formula; symmetry; functional; remark; enthalpy of mixing ΔH_mix from the Immm end members Ra2PdO3 and Ba2PdO3 [meV atom⁻¹]
BaRa3Pd2O6; C2, monoclinic; PBEsol; doubtful: the cell and its end members may not have kept one structure; 1.808